First-principles data

Task: estimate the r2SCAN+rVV10 result for antipolar orthorhombic Pbca ZrO$_2$ with an uncompensated oxygen-vacancy concentration of 1.56% of O sites (in its most stable orientation for a coherent match to the (001) plane of the polar polymorph under +2% biaxial strain, Zr$_{32}$O$_{63}$ supercell).
Answer: effective number of nearest neighbors of Zr 6.7, average bond length of Zr 2.162 angstrom, effective number of nearest neighbors of O 3.4 and average bond length of O 2.159 angstrom

Task: estimate the r2SCAN+rVV10 result for perovskite SrZrO$_3$:Y,Ta (1 Y_Zr + 1 Ta_Zr per 8 f.u.) (lowest in energy of the arrangements tried, relaxed to σ$_{ij}$ = 0, P-1 space group) (remark: not checked against measurements).
Answer: effective number of neighbours coordinating zirconium 6, maximum displacement of zirconium atoms from their ideal sites 0.00 angstrom, average Ta bond length 2.000 angstrom, shortest Ta bond length 1.961 angstrom, effective number of neighbours coordinating tantalum 6 and maximum displacement of tantalum atoms from their ideal sites 0.00 angstrom

Q: What does r2SCAN+rVV10 give for antipolar orthorhombic (Pbca) ZrO2 with Se on 6.25% of the anion sites (stress-free, Zr32O60Se4 cell)?
A: The effective number of nearest neighbors of Zr is 6.4, the average bond length of Zr is 2.161 angstrom, the effective number of nearest neighbors of O is 3.4, the average bond length of O is 2.155 angstrom, the effective number of nearest neighbors of Se is 4.3 and the average bond length of Se is 2.654 angstrom.